monoclinic HfO2, Sc replacing Hf next to an interstitial H atom, charge -1, spin 1/2, about C1 symmetry, nucleus: Hf with 7 O at 2.09 to 2.24 Å and 1 H at 2.35 Å, with the most spin by PBEsol on HSE06 geometries (remark: this charge is never the stable one) → atomic spin population (Voronoi partitioning) 0.163 electrons
AlP (F-43m), (111) surface, 19.0 Å slab, with a stepped cut in a cell of 7.74 × 7.74 Å at 60°, on one of the slab's two faces, for the outermost P atom by DFT-r2SCAN (remark: may depend on the slab's thickness) → net Bader charge -1.99 e, shortest P-Al interatomic distance 2.284 Å